Simulation summary

GaAl<sub>3</sub>Sb<sub>4</sub> (P-43m) was studied in r2SCAN+rVV10, where its modulus of rigidity (G) equals 33 GPa and its modulus of elasticity equals 82 GPa.